We ran r2SCAN+rVV10 on the ligand transfer F* + SiCl3(CH3) → Cl* + SiFCl2(CH3), which hands Cl to a top Sc atom (originally bonded to 5 F) on fivefold site of ScF$_{3}$(100) (1.62 nm² surface cell) and found that its product-state length of the new Cl-Sc bond is 2.66 Å.